Fe2PdMn6 (C2/m) / PBEsol+DMFT (remark: not the ground state) / long-time d-shell moment in the paramagnet (maximum over sites): 1.758 μB / max. instantaneous d moment: 2.631 μB / m*/m_band: 2.563
MnGeSe4 (P2/m), atomically thin sheet, 1 layer / PBEsol+DMFT / long-time d-shell moment in the paramagnet (maximum over sites): 2.980 μB / max. instantaneous d moment: 3.247 μB
WC-type ruthenium monoboride, nitrogen atom occupying a boron lattice site, 25% N / PBEsol+DMFT / long-time d-shell moment in the paramagnet (maximum over sites): 0.063 μB / max. instantaneous d moment: 1.567 μB
awaruite (Ni3Fe) / PBEsol+DMFT / long-time d-shell moment in the paramagnet (maximum over sites): 2.568 μB / max. instantaneous d moment: 2.777 μB
TiTa2W4 (C2/m), (001) surface, 7.1 Å film / PBEsol+DMFT / long-time d-shell moment in the paramagnet (maximum over sites): 0.078 μB / max. instantaneous d moment: 1.571 μB / m*/m_band: 1.011
TiTaSn (I4/mmm) / PBEsol+DMFT / long-time d-shell moment in the paramagnet (maximum over sites): 0.179 μB / max. instantaneous d moment: 1.659 μB / m*/m_band: 1.147
Ti3NbRu3Co (Amm2) / PBEsol+DMFT / long-time d-shell moment in the paramagnet (maximum over sites): 0.798 μB / max. instantaneous d moment: 1.728 μB
Ta5Nb3C2N2 (P3m1), neutral niobium vacancy (site 2 of 3), 48-atom cell / PBEsol+DMFT / long-time d-shell moment in the paramagnet (maximum over sites): 0.064 μB / max. instantaneous d moment: 1.683 μB
Mn2FeGa (Fm-3m), (110)-oriented surface, 4.1 Å film / PBEsol+DMFT / long-time d-shell moment in the paramagnet (maximum over sites): 3.255 μB / max. instantaneous d moment: 3.475 μB
Ti2Ir2Co2ZnGa (P-4m2), aluminum atom occupying a zinc lattice site, 1 in 4 / PBEsol+DMFT / long-time d-shell moment in the paramagnet (maximum over sites): 0.565 μB / max. instantaneous d moment: 1.554 μB
YRu2Ga2B (P4/mmm), neutral Ga vacancy, 24-atom cell / PBEsol+DMFT / long-time d-shell moment in the paramagnet (maximum over sites): 0.084 μB / max. instantaneous d moment: 1.479 μB
Ti3RuZn2, (101) thin film, about 9 Å thick ({310} on the underlying cubic axes), with Zr for the outermost Ti / PBEsol+DMFT / long-time d-shell moment in the paramagnet (maximum over sites): 0.566 μB / max. instantaneous d moment: 1.824 μB / m*/m_band: 1.311
CaFeSn3 (I4mm), neutral tin vacancy (2-fold site), 25-atom cell / PBEsol+DMFT / long-time d-shell moment in the paramagnet (maximum over sites): 2.004 μB / max. instantaneous d moment: 2.389 μB
hexagonal Mn3Sn, germanium atom occupying a tin lattice site, 1 in 6 / PBEsol+DMFT / long-time d-shell moment in the paramagnet (maximum over sites): 3.452 μB / max. instantaneous d moment: 3.621 μB
ScFeIrRh (F-43m), (110)-oriented surface, 8.7 Å film / PBEsol+DMFT / long-time d-shell moment in the paramagnet (maximum over sites): 2.858 μB / max. instantaneous d moment: 3.013 μB
Fe3Si (triiron silicide) (Fm-3m) / PBEsol+DMFT / long-time d-shell moment in the paramagnet (maximum over sites): 2.357 μB / max. instantaneous d moment: 2.618 μB
Fe2AlSi (Pm-3m), neutral iron-on-aluminum antisite defect (8-fold site), 32-atom cell / PBEsol+DMFT / long-time d-shell moment in the paramagnet (maximum over sites): 2.198 μB / max. instantaneous d moment: 2.527 μB
PtFeO2 (R-3m), (11-20)-oriented surface, 6.9 Å film / PBEsol+DMFT / long-time d-shell moment in the paramagnet (maximum over sites): 4.735 μB / max. instantaneous d moment: 4.761 μB
inverse Heusler Fe2CoAl / PBEsol+DMFT / long-time d-shell moment in the paramagnet (maximum over sites): 2.331 μB / max. instantaneous d moment: 2.614 μB
Fe7Rh (Im-3m), neutral iron vacancy (next to 6 Fe and 2 Rh), 32-atom cell / PBEsol+DMFT / long-time d-shell moment in the paramagnet (maximum over sites): 2.340 μB / max. instantaneous d moment: 2.657 μB
infinite-layer CaCuO2 / PBEsol+DMFT / long-time d-shell moment in the paramagnet (maximum over sites): 0.219 μB / max. instantaneous d moment: 0.789 μB
BaMoSbO6 (P312) / PBEsol+DMFT / long-time d-shell moment in the paramagnet (maximum over sites): 0.684 μB / max. instantaneous d moment: 1.622 μB
FeB (iron monoboride) (Cmcm), (100)-oriented surface, 7.1 Å film / PBEsol+DMFT / long-time d-shell moment in the paramagnet (maximum over sites): 1.670 μB / max. instantaneous d moment: 2.236 μB
RhSn2 (I4/mcm), arsenic atom occupying a tin lattice site, 25% As / PBEsol+DMFT / long-time d-shell moment in the paramagnet (maximum over sites): 0.052 μB / max. instantaneous d moment: 1.169 μB